crystal & case & theory & remark & stable charge state q at EF = EV (amorphous Al₂O₃) [e] & most stable charge state when EF lies at the CBM of a-Al₂O₃ [e] \\
\hline
O vacancy in the vicinity of the a-SiO₂/a-Al₂O₃ interface & at a depth of 0.6 Å in amorphous Al₂O₃ from interface 1 & HISS & one site in one model; shallow levels aren't counted; a lower structure may be missing & 2 & 0.00 \\